DFT results

ErScO<sub>3</sub> gate dielectric on 4H-SiC by DFT (r2SCAN) (remark: a learned potential made the glass) => insulator mass density ρ 6.27 g/cm³, optical permittivity of the dielectric 3.90
cubic cadmium telluride (110) covered by L12 VRh<sub>3</sub>(110) by r2SCAN+rVV10 (remark: this method failed a lab check: work of separation) => interfacial work of separation 2.36 J m-2
rock-salt potassium fluoride (100) covered by CsCl-type PrCd(110), lattice match 2 by r2SCAN+rVV10 => shortest film–substrate distance 2.53 angstrom, potential step due to the interface dipole 3.30 eV
rock-salt neodymium nitride (100)/cubic germanium telluride (100) heterojunction by r2SCAN+rVV10 with HSE06 band edges (remark: 4f levels left out) => hole barrier from NdN into GeTe -1.08 eV, electron barrier from GeTe into NdN -0.863 eV
Im-3m K(110) on I-42d CuGaTe2(110) by r2SCAN+rVV10 with HSE06 band edges (remark: this method failed a lab check: a barrier's change between two metals on one substrate) => n-type Schottky barrier 0.991 eV, p-type Schottky barrier 0.209 eV
ilmenite-type LN (R-3), (0001) slab by DFT (r2SCAN) => γ<sub>surf</sub> 0.33 J m-2
hcp thallium(0001)/trigonal lanthanum oxyselenide (0001) contact by r2SCAN+rVV10 with HSE06 band edges (remark: this method failed a lab check: a barrier's change between two metals on one substrate) => n-type Schottky barrier 1.40 eV, p-type Schottky barrier 1.86 eV
P63/mmc AgCoO2(10-10) on F-43m InP(110) by r2SCAN+rVV10 => interfacial work of separation 1.02 J m-2, shortest film–substrate distance 2.16 angstrom, potential step due to the interface dipole 0.184 eV
perovskite praseodymium scandate (101) covered by cubic germanium telluride (100), lattice match 2 by r2SCAN+rVV10 => interfacial work of separation 1.07 J m-2, shortest film–substrate distance 1.78 angstrom, potential step due to the interface dipole 0.731 eV
Y2ZrN3 (C2/m) by DFT (r2SCAN) => energy liberated by reaction with solid Al 0.39 eV per Al atom, first-step aluminum uptake by weight of starting material 15.6 %
Y2Hf2N3 (R-3m) by DFT (r2SCAN) => calculated density 9.14 g/cm³, E<sub>compound</sub> − E<sub>competing</sub> phases 123 meV/atom, energy of cohesion 6.64 eV atom⁻¹, DOS at the Fermi level 0.49 per eV per atom
fcc gold(111)/tetragonal Sr<sub>4</sub>As<sub>2</sub>O(001) contact by r2SCAN+rVV10 with HSE06 band edges (remark: this method failed a lab check: a barrier's change between two metals on one substrate) => n-type Schottky barrier 0.845 eV, p-type Schottky barrier 0.903 eV
C2/m NbSb2(20-1) on P42/mnm Ti2N(110) by r2SCAN+rVV10 => interfacial work of separation 3.22 J m-2, shortest film–substrate distance 2.60 angstrom, V<sub>CPD</sub> 1.38 eV
rock-salt magnesium oxide (100) covered by orthorhombic copper germanide (001) by r2SCAN+rVV10 (remark: this method failed a lab check: work of separation) => interfacial work of separation 0.703 J m-2
cubic carbon(110) covered by orthorhombic silver metasilicate (011) by r2SCAN+rVV10 => shortest film–substrate distance 1.43 angstrom
hexagonal SrAg<sub>5</sub>(11-21)/orthorhombic bismuth vanadate (010) contact by r2SCAN+rVV10 with HSE06 band edges (remark: this method failed a lab check: a barrier's change between two metals on one substrate) => n-type Schottky barrier 0.316 eV, p-type Schottky barrier 3.23 eV